First-principles data

Crystal & Symmetry & System & Theory & Remark & Result \\
\hline
FeCoPt & Pnma & on the lattice of FeCoNi & PBEsol & - & average distance from each atom to its closest neighbor 2.419 Å; mean bond length between the Pt site and its 12 nearest neighbours 2.485 Å \\
Ga5Al3Te3Se5 & P3m1 & - & LDA & - & conduction-band effective mass 0.39 m₀ \\
C$_6$F$_8$O$_4$ & P-1, No. 2 & pressure: 3 GPa & r2SCAN+D4 & doubtful & directionally averaged hole effective mass (harmonic mean) 8.084 m₀ \\
C48H20I4 & P-1 & - & PET-MAD-S 1.6+D3(BJ) (machine-learned potential) & - & Hill shear modulus 4.51 GPa; Hill Young's modulus E$_H$ 11.81 GPa; polycrystalline Poisson's ratio ν (Hill average) 0.309 \\
Rb$_2$PdH$_6$ & Fm-3m, No. 225 & (001)-plane biaxial strain: +1% & r2SCAN & - & total energy per atom referenced to zero strain 0.283 meV per atom; average in-plane stress (tensile positive) 0.260 GPa \\
Cu$_2$MoSe$_4$ & I-42m, No. 121 & shear strain of +1.2% between the [100] and [001] directions & rev-vdW-DF2 & - & strong-absorption onset (α = 10 μm⁻¹) 1.448 eV; reflectivity at 589 nm 40.02 %; real part of the complex refractive index at 589 nm 3.785; k (589 nm) 1.532; real part of the complex refractive index at 193 nm 2.124; k (193 nm) 1.446 \\
Ti$_3$Si$_5$C$_8$ & P3m1, No. 156 & - & r2SCAN & - & conduction-band effective mass 1.31 m₀ \\
Pb$_5$Ge$_4$Si$_7$ & Pm, No. 6 & - & PET-MAD-S 1.6 (machine-learned potential) & - & formation energy from the elements 0.3 eV atom⁻¹ \\
TaMo$_2$S$_2$Se$_4$ & P3m1, No. 156 & - & r2SCAN+D3(BJ) & - & density of states N(E) averaged over approximately E$_F$ ± 0.2 eV 0.286 states/eV per atom \\
n-butane (C$_4$H$_{10}$) & - & -3.6% (001) biaxial strain, out-of-plane dimension fixed & HSE06+D3 & - & calculated smallest direct gap 8.635 eV \\
AgZnCdTlS$_4$ & C2, No. 5 & - & HSE06 & - & a 8.202 Å; unit-cell parameter b 11.44 Å; cell length c 5.801 Å; theoretical density 5.333 g/cm3; average distance from each atom to its closest neighbor 2.433 Å \\
LaMoO$_4$ & I4$_1$/amd, No. 141 & - & PBEsol+DMFT & - & calculated band gap 0.0 eV \\